| Crystal | Symmetry | System | Method | Surface energy σ [J m-2] |
|---|---|---|---|---|
| SrLi2Na2P2 | R-3m | (11-20) slab, film thickness 4.4 Å | r2SCAN+D3(BJ)-ATM | 0.72 |
| CuCsF3 | P4/mbm | (100) slab, film thickness 6.4 Å | r2SCAN+rVV10 | 0.42 |